Within r2SCAN, rhombohedral Sc<sub>2</sub>MoAl<sub>3</sub> in R-3m, No. 166 is found to have a calculated band gap of 0.00 eV.
triclinic CaGa<sub>2</sub>SiO<sub>6</sub> in P-1, No. 2 was studied in r2SCAN, where its bulk modulus equals 119 GPa.
Within HSE06, monoclinic LiBe<sub>2</sub>InTe<sub>4</sub> in Pc, No. 7 is found to have a calculated least direct gap of 2.12 eV, a density of 4.99 g/cm³ and an energy above competing phases of 28 meV/atom.
hexagonal Rb<sub>3</sub>Ho<sub>2</sub>I<sub>9</sub> in P6<sub>3</sub>/m, No. 176 was studied in r2SCAN+rVV10 (remark: 4f moments left out), where its magnetic moment equals 0.00 μB/atom.